Simulation summary

amorphous InGaZnO4 of low density (4.75 g/cm³), In atom (bonded to 4 O at 2.02 to 2.09 Å), defect-free, quenched sample 7 by HSE06 on r2SCAN geometries (remark: such values missed their lab check, which had only other elements; a learned potential made the glass) => ¹¹⁵In quadrupolar coupling constant C_Q 387 MHz